DFT results

| Compound | Space group | Case | Functional | WF [eV] | expt. |
|---|---|---|---|---|---|
| CoPd3 | P4/mmm | (100) surface, ending in CoPd over 2 Pd | r²SCAN | 4.46 | - |
| tetragonal intermetallic La2Pd4InGa3 | P-4m2 | (001) surface, terminated by a half-occupied layer of Pd over La | r²SCAN | 3.24 | - |
| hexagonal dimanganese phosphide | - | (0001) surface, terminated by Mn3P2 over Mn3P | r²SCAN | 4.44 | - |
| Cu6Ge | R-3m | (10-11) surface, ending in Cu over Cu, Cu and Ge | r²SCAN | 4.34 | - |
| rhombohedral Mn2TiV3P6O24 | R3 | (10-11) surface, terminated by O over PO, MnO (out of MnO2) and O | r²SCAN | 6.98 | - |
| tetragonal intermetallic Sc4Mg3Hf | P4/mmm | (001) surface, terminated by Mg over Sc, Mg and Sc | r²SCAN | 3.18 | - |
| hexagonal intermetallic SrInSn | P6_3/mmc | (10-10) surface, terminated by 0.5 Sr (out of 2 Sr) over In (out of InSn), Sn (out of InSn), 1.5 Sr (out of 2 Sr) and InSn | r²SCAN | 3.21 | - |
| epsilon1-copper germanide | - | (001) surface, terminated by CuGe over 2 Cu | r²SCAN | 4.62 | Cu3Ge (Pmmn): work function = 4.47 eV (epitaxial film on sapphire, average value, Kelvin probe force microscopy) |
| orthorhombic HgCu2GeTe2S2 | Fmm2 | (113) surface, terminated by Ge over CuS | r²SCAN | 4.39 | - |
| orthorhombic Sc3Fe2Si3 (scandium iron silicide) | Cmcm | (010) surface, terminated by 2 Sc over 2 Si | r²SCAN | 3.22 | - |
| Zn2SnGeP4 | I-4 | (101) surface, ending in P over Zn, P and Ge | r²SCAN | 5.24 | - |
| tetragonal intermetallic La2NiGa10 | I4/mmm | (101) surface, terminated by Ga over Ga, Ga, Ga and La | r²SCAN | 4.14 | - |
| trigonal MoV2Se2S4 | P3m1 | (0001) surface, terminated by Se over Mo, Se and S | r2SCAN+rVV10 | 5.40 | - |
| hexagonal intermetallic YNb6Sn6 | P6/mmm | (0001) surface, terminated by 2 Sn over Sn | r²SCAN | 4.80 | - |
| tetragonal Ir2NiSi (iridium nickel silicide) | I4/mcm | (110) surface, terminated by Ir over Ir2Si2 | r²SCAN | 4.35 | - |
| tetragonal intermetallic MgIn2Sn | P4mm | (101) surface, terminated by In over In and Mg | r²SCAN | 3.89 | - |
| orthorhombic Ti3AlN (titanium aluminum nitride) | Cmcm | (001) surface, terminated by TiAl over Ti | r²SCAN | 4.11 | - |
| hexagonal intermetallic Hf2Ta2Al3 | P6/mmm | (10-10) surface, terminated by a half-occupied layer of Hf over Ta2Al | r²SCAN | 3.73 | - |
| tetragonal ordered W0.25Mo0.75 | P4/mmm | (001) surface, terminated by a half-occupied layer of Mo over Mo and W | r²SCAN | 2.99 | - |
| Zr8C5N3 | R-3m | (0001) surface, ending in half a plane of Zr over CN3 | r²SCAN | 3.53 | - |
| cubic PdP3 (palladium triphosphide) | Im-3 | (110) surface, terminated by P over 2 P | r²SCAN | 4.96 | - |
| skutterudite Co2Ge3S3 | - | (01-12) surface, terminated by a half-occupied layer of S over Ge2S2 | r²SCAN | 4.89 | - |
| Cr5Si3 | I4/mcm | (101) surface, ending in Cr over Si | r²SCAN | 4.42 | - |
| half-Heusler MgNiSb | F-43m | (111) surface, ending in Sb over Ni | r²SCAN | 4.82 | - |
| cubic intermetallic Sr3Ir4In4 | I-43m | (110) surface, terminated by a half-occupied layer of Sr over In | r²SCAN | 2.67 | - |
| cubic U4Tc7Si6 (uranium technetium silicide) | Im-3m | (111) surface, terminated by 3 Si over U4Tc6 | r²SCAN | 3.98 | - |
| U4Tc7Ge6 | Im-3m | (111) surface, ending in 3 Ge over U4Tc6 | r²SCAN | 3.99 | - |
| YCu4In | F-43m | (111) surface, ending in Y over Cu | r²SCAN | 2.92 | - |
| trigonal CrTi3C2As2 | P3m1 | (10-12) surface, terminated by Cr over TiAs | r²SCAN | 4.12 | - |
| 1T-cobalt ditelluride | - | (01-13) surface, terminated by Te over Co | r2SCAN+rVV10 | 5.06 | - |
| tetragonal intermetallic Ti2Cu3 | I4/mmm | (101) surface, terminated by a half-occupied layer of Cu over Cu and Ti | r²SCAN | 4.27 | - |
| trigonal Y3Zr2N4 (yttrium zirconium nitride) | P-3m1 | (0001) surface, terminated by Y over N and Zr | r2SCAN+rVV10 | 3.62 | - |